DFT results

reaction TiCpCl3* + H* → TiCl3* + CpH* on Si-terminated C54-TiSi2(111) by harmonic transition-state theory on optB88-vdW//rev-vdW-DF2 (remark: the same calculation in rev-vdW-DF2 missed its lab check on barriers; the path may rise further; only an estimate, as no saddle converged) => log₁₀(k1/s⁻¹), forward step, per site with θ = 1 for each adsorbed reactant, T = 200 °C -8.8, log₁₀(k1/s⁻¹), forward step, per site with θ = 1 for each adsorbed reactant, T = 300 °C -5.0, log₁₀(k1/s⁻¹), forward step, per site with θ = 1 for each adsorbed reactant, T = 400 °C -2.4, common logarithm of the rate constant of the back reaction in s⁻¹ per site, at 300 °C and unit coverages -1.4
adsorbate reaction BF* + H* ⟶ HF* + B* on the (111) surface of rhodium by harmonic transition-state theory on optB88-vdW//rev-vdW-DF2 (remark: the same calculation in rev-vdW-DF2 missed its lab check on barriers) => log₁₀(k1/s⁻¹), forward step, per site with θ = 1 for each adsorbed reactant, T = 200 °C -13.1, log₁₀(k1/s⁻¹), forward step, per site with θ = 1 for each adsorbed reactant, T = 300 °C -8.4, log₁₀(k1/s⁻¹), forward step, per site with θ = 1 for each adsorbed reactant, T = 400 °C -5.2, common logarithm of the rate constant of the back reaction in s⁻¹ per site, at 300 °C and unit coverages 9.6
Ru(PF₃)₄* → Ru(PF₃)₃* + PF₃* on Ru(0001) by harmonic transition-state theory on rev-vdW-DF2 (remark: this method missed its lab check on barriers; the saddle has no imaginary mode on a rigid slab) => log₁₀ of the forward rate constant kf (s⁻¹) at 200 °C 11.9, log₁₀ of the forward rate constant kf (s⁻¹) at 300 °C 11.9, log₁₀ of the forward rate constant kf (s⁻¹) at 400 °C 12.0, common logarithm of the rate constant of the back reaction in s⁻¹ per site, at 300 °C and unit coverages -0.6
the reaction CH3CH(CH3)NCHCHN* → CH3CH(CH3)NCHCH* + N* on Ni/Si-terminated NiSi(111) by harmonic transition-state theory on rev-vdW-DF2 (remark: this method missed its lab check on barriers) => log₁₀ of the forward rate constant kf (s⁻¹) at 200 °C 1.7, log₁₀ of the forward rate constant kf (s⁻¹) at 300 °C 3.6, log₁₀ of the forward rate constant kf (s⁻¹) at 400 °C 5.0, common logarithm of the rate constant of the back reaction in s⁻¹ per site, at 300 °C and unit coverages -2.4
(CH₃)₂NNH₂* → CH₃N(CH₂)NH₂* + H* on Mo(110) already carrying 1.8 × 10¹⁴ CH₂CHCHCH₂/cm², 1.12 nm² of surface per periodic cell by harmonic transition-state theory on rev-vdW-DF2 (remark: this method missed its lab check on clean surfaces' barriers; may be too fast, as any rise to the separated fragments isn't counted) => log₁₀ of the forward rate constant kf (s⁻¹) at 200 °C 10.4, log₁₀ of the forward rate constant kf (s⁻¹) at 300 °C 10.8, log₁₀ of the forward rate constant kf (s⁻¹) at 400 °C 11.1
the reaction cyclo[CH(SiCl)CHCHCHCH]* → (Cp)* + SiCl* on Co/Si-terminated CoSi2(110) by harmonic transition-state theory on optB88-vdW//rev-vdW-DF2 (remark: the same calculation in rev-vdW-DF2 missed its lab check on barriers) => log₁₀ of the forward rate constant kf (s⁻¹) at 200 °C 6.2, log₁₀ of the forward rate constant kf (s⁻¹) at 300 °C 7.6, log₁₀ of the forward rate constant kf (s⁻¹) at 400 °C 8.6, common logarithm of the rate constant of the back reaction in s⁻¹ per site, at 300 °C and unit coverages 5.0
decomposition HN(CH₃)₂* → N(CH₃)₂* + H* over MnP-structured RhSi (011), Si termination, axes b < a < c by harmonic transition-state theory on RPBE//rev-vdW-DF2 => log₁₀ of the forward rate constant kf (s⁻¹) at 200 °C 5.4, log₁₀ of the forward rate constant kf (s⁻¹) at 300 °C 6.7, log₁₀ of the forward rate constant kf (s⁻¹) at 400 °C 7.6, common logarithm of the rate constant of the back reaction in s⁻¹ per site, at 300 °C and unit coverages 5.9, log10 γ at 300 °C, γ = reaction probability per gas-surface collision -4.0
CH₃C(CH)CH₂* dissociation to CH₃C(CH)CH* + H* over the hexagonal MoSi₂(101̄1) surface with Si termination by harmonic transition-state theory on RPBE//rev-vdW-DF2 => log₁₀ of the forward rate constant kf (s⁻¹) at 200 °C 5.2, log₁₀ of the forward rate constant kf (s⁻¹) at 300 °C 6.6, log₁₀ of the forward rate constant kf (s⁻¹) at 400 °C 7.5, common logarithm of the rate constant of the back reaction in s⁻¹ per site, at 300 °C and unit coverages 3.9
decomposition of adsorbed AlCp(N(CH₃)₂)2 to adsorbed AlCp(N(CH₃)₂) and adsorbed N(CH₃)₂ on the Al/Rh-terminated (110) surface of RhAl by harmonic transition-state theory on RPBE//rev-vdW-DF2 => log₁₀ of the forward rate constant kf (s⁻¹) at 200 °C 12.0, log₁₀ of the forward rate constant kf (s⁻¹) at 300 °C 12.5, log₁₀ of the forward rate constant kf (s⁻¹) at 400 °C 12.9, common logarithm of the rate constant of the back reaction in s⁻¹ per site, at 300 °C and unit coverages 5.1, log10 γ at 300 °C, γ = reaction probability per gas-surface collision -7.4
the reaction Al(CH3CH(CH2)CH3)2(acac)* → Al(CH3CH(CH2)CH3)(acac)* + CH3CH(CH2)CH3* on Al-terminated θ-CuAl2(001), acac: acetylacetonate by harmonic transition-state theory on RPBE//rev-vdW-DF2 (remark: the saddle has no imaginary mode on a rigid slab) => log₁₀ of the forward rate constant kf (s⁻¹) at 200 °C 4.7, log₁₀ of the forward rate constant kf (s⁻¹) at 300 °C 6.1, log₁₀ of the forward rate constant kf (s⁻¹) at 400 °C 7.1, common logarithm of the rate constant of the back reaction in s⁻¹ per site, at 300 °C and unit coverages -0.6, log10 γ at 300 °C, γ = reaction probability per gas-surface collision -16.0
SiH₄* + Cl* → SiH₃* + HCl* on the Si-terminated IrSi(011) surface (b < a < c) by harmonic transition-state theory on RPBE//rev-vdW-DF2 => log₁₀(k1/s⁻¹), forward step, per site with θ = 1 for each adsorbed reactant, T = 200 °C -2.1, log₁₀(k1/s⁻¹), forward step, per site with θ = 1 for each adsorbed reactant, T = 300 °C 0.3, log₁₀(k1/s⁻¹), forward step, per site with θ = 1 for each adsorbed reactant, T = 400 °C 2.0, common logarithm of the rate constant of the back reaction in s⁻¹ per site, at 300 °C and unit coverages 1.6
CHCHCCHCH* + O* → CHCHCCHC* + OH* step on the (111) surface of Ni by harmonic transition-state theory on rev-vdW-DF2 (remark: this method missed its lab check on barriers) => log₁₀(k1/s⁻¹), forward step, per site with θ = 1 for each adsorbed reactant, T = 200 °C -1.5, log₁₀(k1/s⁻¹), forward step, per site with θ = 1 for each adsorbed reactant, T = 300 °C 1.1, log₁₀(k1/s⁻¹), forward step, per site with θ = 1 for each adsorbed reactant, T = 400 °C 3.0, common logarithm of the rate constant of the back reaction in s⁻¹ per site, at 300 °C and unit coverages 3.8